DFT results

* Al8C4S3O (R3m): DFT (r2SCAN) (remark: doubtful: it includes the strain energy of another functional's geometry) Al2CO–Al2CS mixing energy (R3m endmembers as reference) -3.716 meV per atom